Computed values

LaNiGeN (P4/nmm) | r²SCAN | density of states within about 0.4 eV of the Fermi level: 0.436 states/eV per atom
monoclinic Cu<sub>2</sub>Sr<sub>3</sub>BaO<sub>6</sub> (C2, monoclinic) | GGA-PBEsol (remark: doubtful: it relaxed to a cell whose proportions differ from the given one's by over 8%) | density of states within about 0.4 eV of the Fermi level: 0.136 states/eV per atom | energy of mixing from Ba2CuO3 and Sr2CuO3 in the Immm structure: 15.96 meV/atom
tetragonal Al<sub>2</sub>Ag<sub>2</sub>Ba (P4/nmm, tetragonal) | r²SCAN | density of states within about 0.4 eV of the Fermi level: 0.576 states/eV per atom
orthorhombic CuSrO<sub>2</sub>, point defect W<sub>Cu</sub>, 12.5% W-doped | r²SCAN+SOC | density of states within about 0.4 eV of the Fermi level: 0.193 states/eV per atom